First-principles data

dissociation of adsorbed CH₂C(O)CHC(CH₂)O into adsorbed CH₂CCHC(CH₂)O and O on Mo(111) | rev-vdW-DF2 (remark: not checked against measurements) | ΔE_rxn (species adsorbed separately) -0.87 eV
the reaction CH2CCHCH* → CH2CCHC* + H* on Si-terminated PtSi(011) (axes b < a < c) | optB88-vdW//rev-vdW-DF2 (remark: not checked against measurements) | ΔE_rxn (species adsorbed separately) 1.20 eV
a-SiO₂ with a surface OH coverage of 4.1 per nm², reaction [C4H11O2Si]* + Mo(CO)6 → [C4H11O2Si]Mo(CO)5* + CO at a full inhibitor layer of butyltrihydroxysilane (bound by Si(nBu)(OH)3 + H* → SiC4H11O2* + H2O; 2.8 per nm²), 1.45 nm² cell | r2SCAN+rVV10 (remark: not checked against measurements; one patch of a glass that a learned potential made; the separated products may be too high; the slab has a lower form) | overall energy change of reaction from isolated reactants to isolated products 0.41 eV
dissociation of adsorbed SiBr₂CH₃ into adsorbed SiBrCH₃ and Br on W(110) | RPBE//rev-vdW-DF2 (remark: not checked against measurements) | ΔE_rxn (species adsorbed separately) 1.99 eV
dissociation of adsorbed PH₂ into adsorbed PH and H on Ru(0001) | optB88-vdW//rev-vdW-DF2 (remark: not checked against measurements) | ΔE_rxn (species adsorbed separately) -0.69 eV
Al(Me-amd)Cl₂* → Al(Me-amd)Cl* + Cl* on the Al/Ni-terminated NiAl(110) surface, Me-amd: N,N'-dimethylacetamidinate | r2SCAN+rVV10//rev-vdW-DF2 (remark: this method puts whole depositions too far uphill) | ΔE_rxn (species adsorbed separately) 0.13 eV
Cu(cyclo-CH₂CH₂CHCHCH₂CHCHCH)* → Cu* + cyclo-CH₂CH₂CHCHCH₂CHCHCH* on Cu(111) | RPBE//rev-vdW-DF2 (remark: this method puts whole depositions too far uphill) | ΔE_rxn (species adsorbed separately) 0.60 eV
the reaction CH2NH2* → CH2NH* + H* on Si/Ti-terminated C54-TiSi2(131) (axes a < b < c) | optB88-vdW//rev-vdW-DF2 (remark: not checked against measurements) | ΔE_rxn (species adsorbed separately) -0.10 eV
a-HfO₂ with a surface OH coverage of 6.7 per nm², reaction O-H* + Ru(cymene)(chd) → O-Ru(cymene)(chd·H)* (Ru(cymene)(chd) = (1,3-cyclohexadiene)(p-cymene)ruthenium), 1.19 nm² cell | HSE06-D3(BJ)//r2SCAN+rVV10 (remark: not checked against measurements; one patch of a glass that a learned potential made) | energy change of reaction from isolated reactants to adsorbed products -1.07 eV
AlN(0001) with 75% of the top-layer Al atoms terminated by OH and 25% by H₂O, etch step *Al + *OH + HF(g) + H2O(g) → *Al-F + H2O(g) + H2O(g) (HF turning OH into H2O, with H2O as the proton's relay), 1.00 nm² cell | RPBE//r2SCAN+rVV10 (remark: not checked against measurements; other bonds change too; the polar slab has an unscreened field; the surface is metastable, as it has a lower form) | relative energy of the separated products (separated reactants = 0) -0.54 eV | final-state energy relative to the separated reactants (products still adsorbed) -0.44 eV | combined desorption energy of the two volatile products -0.11 eV
a-InGaZnO₄ with a surface OH coverage of 6.9 per nm², reaction HfCl4 → HfCl3* + Cl* at a full inhibitor layer of butanethiol (bound by BuSH + OH* → C4H9S* + H2O; 5.2 per nm²), less one molecule per cell,, 1.16 nm² cell | HSE06-D3(BJ)//r2SCAN+rVV10 (remark: not checked against measurements; one patch of a glass that a learned potential made; the slab has a lower form) | energy change of reaction from isolated reactants to adsorbed products -2.13 eV
the reaction CH3NH2* → CH3* + NH2* on Si-terminated TiSi(210) (axes b < c < a) | rev-vdW-DF2 (remark: not checked against measurements) | ΔE_rxn (species adsorbed separately) 0.00 eV
surface reaction CH₂CHCH_ads → CHCHCH_ads + H_ads on CoAl(110), Al/Co termination | rev-vdW-DF2 (remark: not checked against measurements) | ΔE_rxn (species adsorbed separately) -0.19 eV
H atom transfer from adsorbed CH₃CH₂CH₃ to the Si-terminated (112) surface of tetragonal MoSi₂, leaving CH₃CH₂CH₂* | r2SCAN+rVV10//rev-vdW-DF2 (remark: not checked against measurements) | ΔE_rxn (species adsorbed separately) -0.91 eV
amorphous TiO2 with 4.1 OH per nm², reaction [C5H7O2]* + HfCl4 → Cl* + [C5H7O2]HfCl3* at a full inhibitor layer of acetylacetone (enol) (bound by Hacac + OH* → C5H7O2* + H2O; 2.0 per nm²), less one molecule per cell,, 1.46 nm² cell | r2SCAN+rVV10 (remark: not checked against measurements; one patch of a glass that a learned potential made) | energy change of reaction from isolated reactants to adsorbed products -1.20 eV
cyclo[CH₂CH₂CH₂CHCH]* to cyclo[CH₂CH₂CHCHCH]* + H* over Ru/Si-terminated CsCl-type RuSi(110) | optB88-vdW//rev-vdW-DF2 (remark: not checked against measurements) | ΔE_rxn (species adsorbed separately) 0.46 eV